When PtHfSi₂ in Pmn2₁, orthorhombic (under biaxial strain of -3.6% in the (001) plane, other dimensions fixed) is calculated with PW91, the D(E) averaged from about 0.2 eV below to about 0.2 eV above E_F is 0.276 states/eV per atom.